The (001) surface of Cs3Ag2F6 [I4/mmm] was studied in the study of adsorption in HSE06+D4 (starting from r2SCAN+rVV10's structures), where its adsorption energy of CO by HSE06+D4 equals -0.14 eV.
Within the study of adsorption in HSE06+D4 (starting from r2SCAN's structures), the (110) surface of Ga2SnTe [I-42d] is found to have an adsorption energy of CO by HSE06+D4 of -0.38 eV.
The (20-1) surface of CsY3Cu2Te6 [C2/m] was studied in the study of adsorption in HSE06+D4 (starting from r2SCAN's structures), where its adsorption energy of CO by HSE06+D4 equals -0.58 eV.
The (0001) surface of RbYTe2 [P63/mmc] (slab: large) was studied in the study of adsorption in HSE06+D4 (starting from r2SCAN+rVV10's structures), where its adsorption energy of CO by HSE06+D4 equals -0.35 eV.
A (210) slab of molybdenum iridium silicide MoIrSi [Pnma] was studied in the study of adsorption in HSE06+D4 (starting from r2SCAN's structures), where its adsorption energy of CO by HSE06+D4 equals -2.31 eV.
A (11-20) slab of magnesium cadmium selenide Mg4CdSe5 [P3m1] was studied in the study of adsorption in HSE06+D4 (starting from r2SCAN+rVV10's structures), where its adsorption energy of CO by HSE06+D4 equals -0.54 eV.
A (010) slab of magnesium mercury telluride Mg2HgTe3 [Cc] was studied in the study of adsorption in HSE06+D4 (starting from r2SCAN+rVV10's structures), where its adsorption energy of CO by HSE06+D4 equals -0.52 eV.
Within the study of adsorption in HSE06+D4 (starting from r2SCAN's structures), the (221) surface of Sc3Pt5 [Cmmm] is found to have an adsorption energy of CO by HSE06+D4 of -2.12 eV.
Within the study of adsorption in HSE06+D4 (starting from r2SCAN's structures), a (021) slab of ZrGeSi [Cmcm] is found to have an adsorption energy of CO by HSE06+D4 of -1.12 eV.
A (100) slab of GeSiS3 [P21/c] was studied in the study of adsorption in HSE06+D4 (starting from r2SCAN+rVV10's structures), where its adsorption energy of CO by HSE06+D4 equals -0.17 eV.
Within the study of adsorption in HSE06+D4 (starting from r2SCAN+rVV10's structures), the (0001) surface of Mn3Si2Se6 [P-31c] is found to have an adsorption energy of CO by HSE06+D4 of -0.70 eV.
Within the study of adsorption in HSE06+D4 (starting from r2SCAN's structures), a (100) slab of lanthanum zinc oxide La2Zn2O5 [Pnma] is found to have an adsorption energy of CO by HSE06+D4 of -1.19 eV.
A (010) slab of Ag2MgGeS4 [Pc] (slab: large) was studied in the study of adsorption in HSE06+D4 (starting from r2SCAN+rVV10's structures), where its adsorption energy of CO by HSE06+D4 equals -0.53 eV.
A (001) slab of potassium silver niobium sulfide K2AgNbS4 [Fddd] was studied in the study of adsorption in HSE06+D4 (starting from r2SCAN+rVV10's structures), where its adsorption energy of CO by HSE06+D4 equals -0.26 eV.
Within the study of adsorption in HSE06+D4 (starting from r2SCAN's structures), a (100) slab of intermetallic PtGa [P213] is found to have an adsorption energy of CO by HSE06+D4 of -1.49 eV.
A (010) slab of silver tin telluride AgSn2Te3 [Immm] was studied in the study of adsorption in HSE06+D4 (starting from r2SCAN+rVV10's structures), where its adsorption energy of CO by HSE06+D4 equals -0.15 eV.
A (010) slab of CdAlSbS [Pca21] (slab: large) was studied in the study of adsorption in HSE06+D4 (starting from r2SCAN+rVV10's structures), where its adsorption energy of CO by HSE06+D4 equals -0.28 eV.
Within the study of adsorption in HSE06+D4 (starting from r2SCAN's structures), the (10-14) surface of La2MgMnO6 [R-3] is found to have an adsorption energy of CO by HSE06+D4 of -0.94 eV.
The (10-14) surface of RbErTe2 [R-3m] was studied in the study of adsorption in HSE06+D4 (starting from r2SCAN+rVV10's structures), where its adsorption energy of CO by HSE06+D4 equals -0.67 eV.
A (01-12) slab of MnCN2 [R-3m] was studied in the study of adsorption in HSE06+D4 (starting from r2SCAN+rVV10's structures), where its adsorption energy of CO by HSE06+D4 equals -0.30 eV.
A (102) slab of stannite CuZn2InSe4 was studied in the study of adsorption in HSE06+D4 (starting from r2SCAN's structures), where its adsorption energy of CO by HSE06+D4 equals -0.67 eV.
The (100) surface of rock-salt MgS [Fm-3m] was studied in the study of adsorption in HSE06+D4 (starting from r2SCAN's structures), where its adsorption energy of CO by HSE06+D4 equals -0.43 eV.
Within the study of adsorption in HSE06+D4 (starting from r2SCAN's structures), the (010) surface of TaW [Cmmm] is found to have an adsorption energy of CO by HSE06+D4 of -2.83 eV.
Within the study of adsorption in HSE06+D4 (starting from r2SCAN's structures), a (010) slab of intermetallic TiW [Cmmm] is found to have an adsorption energy of CO by HSE06+D4 of -3.14 eV.
A (010) slab of CdSiN2 [Pmc21] was studied in the study of adsorption in HSE06+D4 (starting from r2SCAN's structures), where its adsorption energy of CO by HSE06+D4 equals -0.93 eV.
A (001) slab of intermetallic V3W [Cmmm] was studied in the study of adsorption in HSE06+D4 (starting from r2SCAN's structures), where its adsorption energy of CO by HSE06+D4 equals -3.93 eV.
A (001) slab of strontium titanium platinum arsenide Sr2TiPt7As3 [I-4m2] was studied in the study of adsorption in HSE06+D4 (starting from r2SCAN's structures), where its adsorption energy of CO by HSE06+D4 equals -1.719 eV.
A (010) slab of Ag3AsSe4 [Pmn21] was studied in the study of adsorption in HSE06+D4 (starting from r2SCAN+rVV10's structures), where its adsorption energy of CO by HSE06+D4 equals -0.31 eV.
Within the study of adsorption in HSE06+D4 (starting from r2SCAN's structures), a (01-12) slab of zirconium nitride Zr3N2 [R-3c] (slab: large) is found to have an adsorption energy of CO by HSE06+D4 of -2.456 eV.
The (0001) surface of Bi4CdTe7 [P-3m1] was studied in the study of adsorption in HSE06+D4 (starting from r2SCAN+D4's structures), where its adsorption energy of CO by HSE06+D4 equals -0.24 eV.
The (11-20) surface of NbW4 [R-3m] was studied in the study of adsorption in HSE06+D4 (starting from r2SCAN's structures), where its adsorption energy of CO by HSE06+D4 equals -2.488 eV.
A (111) slab of half-Heusler MgAuSn [F-43m] was studied in the study of adsorption in HSE06+D4 (starting from r2SCAN's structures), where its adsorption energy of CO by HSE06+D4 equals -0.44 eV.